Calculated properties

Sc₂ZnAl (space group Fm3̄m) | r2SCAN+rVV10 | incompressibility: 84 GPa